First-principles data

* C2GeSi2Sn (space group Imm2, #44), (100) facet, 7.8 Å film: r²SCAN electronic density of states near the Fermi level (within about 0.2 eV) 0.159 states/eV per atom
* Al4SSe3 (space group P3m1, #156), substitutional tin impurity at the aluminum site (SnAl) (site 2 of 4), 1 in 16: HSE calculated width of the largest electronic gap close to E_F 1.398 eV, calculated highest occupied to lowest unoccupied eigenvalue gap 0.000 eV
* CsTlPb2Br6 (space group Pmn21): GGA-PBE (remark: doubtful: the cell and its end members may not have kept one structure) energy relative to the composition-weighted average of CsPbBr3 and TlPbBr3 in their Pnma forms 3.370 meV atom⁻¹
* TiPBr (space group P3m1): PET-OMat-S+D3(BJ) (machine-learned potential) K_0 36 GPa
* MoNb2W (space group Pmm2, #25): GGA-PBEsol electronic density of states near the Fermi level (within about 0.4 eV) 0.677 states/eV per atom
* MnP-type molybdenum monoarsenide, (100) facet, 9.1 Å film: GGA-PBE electronic density of states near the Fermi level (within about 0.2 eV) 0.814 states/eV per atom
* NiZnAl4 (space group I422), (100) surface, 15.1 Å film: DFT-LDA electronic density of states near the Fermi level (within about 0.2 eV) 0.381 states/eV per atom
* MgO2Zn (space group R-3m, #166), neutral vacancy on the magnesium sublattice (VMg), 28-atom cell: GGA-PBEsol (remark: doubtful: the moment doesn't fit the electron count, so bands are partly filled on this k-mesh) calculated width of the largest electronic gap close to E_F 2.685 eV, calculated highest occupied to lowest unoccupied eigenvalue gap 0.000 eV; vs observed: Mg0.5Zn0.5O (alloy): band gap = 4.5 eV (film)
* Al5As2GaIn6P10 (space group P1, #1): GGA-PBE conduction-band effective mass 0.11 m_0
* C2SiTi (space group P63mc, #186), (10-10) facet, 8.3 Å film: GGA-PBE calculated bandgap 0.4 eV
* Ga4PSb3 (space group P-43m, #215), neutral vacancy on the antimony sublattice (VSb), 32-atom cell, from the pure elements: PET-OMAD-S (machine-learned potential) energy of formation 2.4 eV
* CSi4 (space group I-4m2, #119): GGA-PBEsol cell parameter a 3.506 angstrom, lattice parameter c 25.43 angstrom, density ρ 2.642 g/cm^3, mean nearest-neighbour (NN) spacing 2.117 angstrom, shortest nearest-neighbor distance 2.009 angstrom